Computed values

## Si3N4 on Si(001), N atom (bonded to 3 Si at 1.70 to 1.72 Å; 2.6 Å from the defect's centre; 2.1 Å into the amorphous Si3N4 from the interface) at interstitial H (charge -1; 1.1 Å into the amorphous Si3N4 from the interface) in a stack
PBEsol ΔSCF on HSE06 geometries results
remark: atoms' shifts narrowly missed their lab check; one small model of the interface
N 1s BE shift (reference: mean peak position inside the amorphous Si$_{3}$N$_{4}$, defect absent): -0.90 eV
N 1s core-level shift in the initial-state approximation, relative to the average for atoms inside the amorphous Si$_{3}$N$_{4}$ in the absence of the defect: -0.94 eV
screening contribution to the N 1s binding-energy shift with respect to the average inside the a-Si$_{3}$N$_{4}$ without the defect: 0.04 eV

## bare Rh(111), N atom (in N2; bonded to N) of reacted N2O (split into N2 (on Rh) and O (on Rh)), coverage 1.01 per nm²
r2SCAN ΔSCF on r2SCAN+rVV10 geometries results
remark: not checked against measurements; other products may be lower
core-level N 1s binding-energy shift (relative to N bonded to N and O in gaseous N2O, after adding the adsorbate-free surface's work function): -8.49 eV
initial-state part of the N 1s shift (relative to N bonded to N and O in gaseous N2O, after adding the adsorbate-free surface's work function): -3.40 eV
final-state (screening) part of the N 1s shift (relative to N bonded to N and O in gaseous N2O, after adding the adsorbate-free surface's work function): -5.09 eV

## clean Mo(110), N atom (bonded to 2 C and Si, and to Mo of the surface) of intact adsorbed SiMe3(NEt2), surface coverage 0.89 nm⁻²
RPBE ΔSCF on r2SCAN+rVV10 geometries results
remark: not checked against measurements
core-level N 1s binding-energy shift (relative to N bonded to 2 C and Si in gaseous SiMe3(NEt2), after adding the adsorbate-free surface's work function): 0.43 eV

## OH-terminated m-HfO$_{2}$($\bar{1}$11) (terminal OH: 2.3 nm⁻², bridging OH: 2.3 nm⁻²), N atom (in C8H20HfN2; bonded to 2 C and Hf) of the adsorbed product of the step O-H* + O-Hf(NEt2)3* → (O)2Hf(NEt2)2* + HNEt2 (earlier: Hf(NEt2)4 binds at O-H and loses NEt2 as HNEt2), surface coverage 0.76 nm⁻²
r2SCAN ΔSCF on r2SCAN+rVV10 geometries results
remark: not checked against measurements; the product may have lower forms
core-level N 1s binding-energy shift (relative to N bonded to 2 C and Hf in gaseous Hf(NEt2)4): -0.08 eV
initial-state part of the N 1s shift (relative to N bonded to 2 C and Hf in gaseous Hf(NEt2)4): 0.73 eV
final-state (screening) part of the N 1s shift (relative to N bonded to 2 C and Hf in gaseous Hf(NEt2)4): -0.81 eV

## clean Pt(111), N atom (in C2H6N; bonded to 2 C, and to 2 Pt of the surface) of the adsorbed product of the step SiMe3(NMe2) → SiMe3* + NMe2*, surface coverage 0.94 nm⁻²
PBEsol ΔSCF on r2SCAN+rVV10 geometries results
remark: not checked against measurements; the program warned about the relaxation's electronic state; the product may have lower forms
N 1s BE shift from N attached to 2 C and one Si in TMSDMA vapor, after addition of the adsorbate-free substrate's work function: 0.70 eV

## Al$_{0.5}$Ga$_{0.5}$N grown pseudomorphically on GaN(0001), N atom (bonded to 1 Al at 1.90 Å and 3 Ga at 1.95 Å; 0.9 Å into the GaN from the interface at the N face (000-1) of GaN) in a stack
PBEsol ΔSCF on HSE06 geometries results
remark: atoms' shifts narrowly missed their lab check; one small model of the interface; the alloy is an ordered stand-in
N 1s core-level shift with respect to the mean binding energy in the GaN interior: -0.18 eV
initial-state N 1s binding-energy shift with respect to the average line position in the GaN interior: -0.31 eV
electronic relaxation contribution to the N 1s BE shift from the average over interior nitrogen atoms of the GaN: 0.13 eV

## amorphous Si$_{3}$N$_{4}$ surface with 4.3 NH$_{2}$ and 4.3 NH groups per nm², N atom (bonded to 2 C and Mo; 3.1 Å above the adsorbate-free surface's top heavy atom; one of 2 alike) of intact adsorbed Mo(NMe2)4, surface coverage 0.86 nm⁻²
r2SCAN ΔSCF on r2SCAN+rVV10 geometries results
remark: not checked against measurements; one small patch, and a learned potential made the glass; the surface is metastable, as it has a lower form; partly dissociated, with a bond stretched by over 18%; a bond of the surface opens
core-level N 1s binding-energy shift (relative to N bonded to 2 C and Mo in gaseous Mo(NMe2)4): -0.08 eV
initial-state part of the N 1s shift (relative to N bonded to 2 C and Mo in gaseous Mo(NMe2)4): 0.87 eV
final-state (screening) part of the N 1s shift (relative to N bonded to 2 C and Mo in gaseous Mo(NMe2)4): -0.95 eV

## wurtzite AlN in P6$_{3}$mc, Si$_{\mathrm{Al}}$, charge -1, atom: N with 1 Si at 1.80 Å and 3 Al at 1.86 to 1.98 Å, 1.8 Å from the defect
r2SCAN ΔSCF results
remark: such values missed their lab check
N 1s core-level shift relative to the perfect crystal: -0.61 eV
initial-state contribution to the N 1s core-level shift relative to the perfect crystal: -0.35 eV
final-state contribution to the N 1s core-level shift relative to the perfect crystal: -0.26 eV